DFT results

r2SCAN meta-GGA gives Fe3Pd3Pt2 in Pmmm a shortest Fe–Pt distance of 2.65 angstrom and a shortest Fe–Pd distance of 2.66 angstrom.
r2SCAN+rVV10 gives InTl<sub>2</sub>RbCl<sub>6</sub> in R-3, rhombohedral a heat of formation of -1.54 eV atom⁻¹.